First-principles data

crystal; space group; theory; result
CuMn3(PO4)4; Pm; r2SCAN+U; average volume per atom 11.1 Å³ per atom
CaYIrPd; F-43m; r2SCAN; "CIE 1976 lightness 82; colour parameter a* -1; CIELAB yellow-blue coordinate b* 13; chroma in the CIE L*a*b* colour space 13"
Ti3Ta2Nb2; C2/m; r2SCAN; calculated VBM–CBM gap 0.00 eV
Eu2Co2GeC; Immm; r2SCAN; magnetic moment per atom 0.00 μB/atom